Simulation summary

- bcc W Σ19 (116)[1-10] symmetric tilt grain boundary containing O, one solute atom per 0.62 nm²: DFT (PBEsol) (remark: the same calculation in r2SCAN missed its lab check) energy change on moving the solute from an interstitial site in bulk W to the most stable segregation site -3.42 eV